First-principles data

Crystal  System  Method  Remark  Result
substrate-free Hf0.5Zr0.5O2 film 6 cation layers thick, cut parallel to the (101) plane of the tetragonal P42/nmc crystal  indexed on a 3.6 × 3.6 × 5.2 Å cell, Hf and Zr in alternate planes, bare, doped with 1 Ge for Hf per 45 Å² cell, dopants in the middle layers  one-shot HSE06 on r2SCAN+rVV10 orbitals and geometries  not checked against measurements  solution energy (taking up rutile GeO2 and giving off monoclinic HfO2) 0.104 eV per Ge
a free-standing (100) film of 6 cation layers cut from polar orthorhombic (Pca21) ZrO2  polar axis c, 1×2 cell, bare, doped with 1 Ge for Zr per 51 Å² cell, dopants in the outermost cation layer  one-shot HSE06 on r2SCAN+rVV10 orbitals and geometries  not checked against measurements  solution energy (taking up rutile GeO2 and giving off monoclinic ZrO2) -0.442 eV per Ge